single-layer SnS sheet with the SnS-type lattice, relaxed from a polar start by DFT-LDA (remark: not checked against measurements) → Ev vs. top-surface vacuum level -4.612 eV, CB edge position vs. top vacuum level -3.438 eV
antiparallel bilayer HfS2 with AbC AcB stacking, under a vertical pressure of 4 GPa, sites lettered from the bottom, anions in capitals by r2SCAN+rVV10 (remark: not checked against measurements) → valence band maximum at the Γ point with respect to the top-surface vacuum level -6.674 eV, wavefunction weight on layer 1 from the bottom at the valence band edge Ev 56 %, wavefunction weight on layer 2 from the bottom at the valence band edge Ev 44 %, CBM at M vs. vacuum (top surface) -5.111 eV, layer 1 contribution to the CBM (layers counted from the bottom) 42 %, layer 2 contribution to the CBM (layers counted from the bottom) 58 %